Simulation summary

Compound; Symmetry; Functional; Remark; net magnetic moment μ [μB/atom]
orthorhombic YPtGe; No. 38; r²SCAN; -; 0.00
Cr4Pt3Ge; P4/mmm; PBE; -; 0.00
rhombohedral BiRuTcO6; No. 146; r²SCAN; -; 0.00
cubic NaSrSb; No. 216; r²SCAN; -; 0.00
triclinic Na2MnF5; No. 2; r2SCAN+U+rVV10; the magnetic order is undecided; 0.50
hexagonal LiEuAs; No. 187; r2SCAN+rVV10; -; 2.33
CsAlI4; I-42m; r2SCAN+rVV10; -; 0.00
cubic Rb2NaCuCl6; No. 225; HSE06; -; 0.00
hexagonal YCo3B2; No. 191; PBE; -; 0.00
MnFeF6; P-1; r²SCAN; -; 0.12
orthorhombic BaPt3ZnSi4; No. 63; PBEsol; -; 0.00
NbHSe2; R3m; vdW-DF-cx; -; 0.00
tetragonal CsPbBr3; No. 127; HSEsol; -; 0.00
KP; P212121; r²SCAN; -; 0.00
AlTaO4; Cmmm; r²SCAN; -; 0.00
Ba2Ca3Sb3; P63/mcm; PBE; -; 0.00
rhombohedral Hf4ZnC2N; No. 166; r²SCAN; -; 0.00
hexagonal NiH3AsO6; No. 173; r2SCAN+rVV10; -; 0.00
monoclinic MnNi3CuGa; No. 5; r²SCAN; -; 0.86
Cs4Mn3V4O15; C2/m; r2SCAN+U; -; 0.00
Rb2KAu7; Cmmm; r²SCAN; -; 0.00
cubic AsBrCl4; No. 215; rev-vdW-DF2; -; 0.00
orthorhombic CaTi3O5; No. 63; r²SCAN; the magnetic order is undecided; 0.00
trigonal Mo2Ru6H3; No. 164; PBE; -; 0.00
monoclinic BaCu2ThTe4; No. 12; PBEsol; -; 0.00
monoclinic (CNCl)2(CO2); No. 12; r2SCAN+D4; -; 0.00
tetragonal KLaO2; No. 141; r²SCAN; -; 0.00
tetragonal KVN2; No. 122; PBE; -; 0.00
monoclinic CsPSe4; No. 12; r2SCAN+rVV10; -; 0.00
tetragonal Sr2BiNiO6; No. 87; r²SCAN; -; 0.00
tetragonal K2BaCl4; No. 122; PBE; -; 0.00
orthorhombic MnGa2N3; No. 44; r²SCAN; -; 0.67